First-principles data

Crystal	Case	Functional	Remark	Result
c-boron arsenide	interstitial Fe (Fe_i), neutral, 2 unpaired electrons, 1e20 defects/cm³, 300 K, relaxation-time approximation	r2SCAN + T-matrix and Boltzmann transport	this method missed its lab check; leaves out scattering by the defect's spin or reorientation	phonon frequency f_50 at 50% of the accumulated κph 2.5 THz; MFP at the 50% point of the phonon thermal conductivity accumulation function 510 nm
a single Ir adatom at a B step (with a triangular microfacet), with Mg in every second site of its edge, of Ir(111)	-	transition-state theory on r2SCAN+rVV10	this method missed its lab check on barriers; the adatom is metastable, as it's lower once it enters or rearranges the surface; the added element's arrangement is assumed	terrace diffusion hop rate per path at 25 °C 120000 s⁻¹; terrace diffusion hop rate per path at 100 °C 3.6e+06 s⁻¹; terrace diffusion hop rate per path at 250 °C 1.7e+08 s⁻¹; terrace diffusion hop rate per path at 400 °C 1.4e+09 s⁻¹
hexafluorobutadiene adsorbed on bare NiSi(010), in the setting Pnma, whose b is the shortest axis	coverage 0.89 per nm², intact	r2SCAN+rVV10	the thin slab distorts; the surface is metastable, as it has a lower form; at best metastable, as a reacted form is lower in r2SCAN+rVV10	total Bader charge summed over the adsorbate atoms, net of nuclear charge -1.54 e; change in work function on adsorption (ΔΦ) 0.50 eV
cubic gallium phosphide	Mo atom occupying a Ga lattice site (Mo_Ga), charge -1	DFT (PBEsol)	from a small supercell, whose images affect the defect strongly	isotropic on-site force constant of Mo 20.2 eV/Å²
gas-phase reaction NbCl4(NHtBu) → NbCl4 + NHtBu	-	PBE0-D3(BJ)	-	reactant Nb-N distance to the leaving group 1.893 Å; summed Wiberg-Mayer bond order to the departing ligand 1.29; relaxed force constant of the bond that breaks 397 N/m; q_Bader(leaving ligand) in the reactant -0.26 e; De to unrelaxed fragments 400 kJ mol⁻¹
indium zinc oxide (amorphous, 1 In per 3 Zn)	Zn atom (bonded to 4 O; 2.46 Å from the defect) at an O vacancy (charge 0; the missing O was bonded to 1 In and 3 Zn; nearest metals Zn at 1.4 Å, Zn at 1.8 Å, In at 2.0 Å, Zn at 2.5 Å and Zn at 3.1 Å)	DFT (r2SCAN)	such values missed their lab check; a learned potential made the glass; the structure isn't a minimum in HSE06; the sign means little, as η is near 1	C_Q (e²qQ/h) of ⁶⁷Zn 15.0 MHz; quadrupole asymmetry parameter η 0.97
a free-standing (100) film of 6 cation layers cut from rock salt (Fm-3m) GaN	bare	one-shot HSE06 on r2SCAN+rVV10 orbitals and geometries	not checked against measurements	surface formation energy (mean of both faces) 1.0 J/m²; energy relative to bulk wurtzite (P63mc) 1161.3 meV per cation; energy of the crystal that it was cut from relative to the bulk wurtzite (P63mc) phase 971.7 meV per cation
RhH(PF3)4 adsorbed on Al/Rh-terminated RhAl(110) precovered with 1.7 CH3CH(CH2)CH3 per nm²	1.77 nm² cell	rev-vdW-DF2	-	longest rhodium-phosphorus bond length in the adsorbate 2.25 Å; longest fluorine-phosphorus bond length in the adsorbate 1.58 Å; r(Rh–H) within the adsorbate 1.62 Å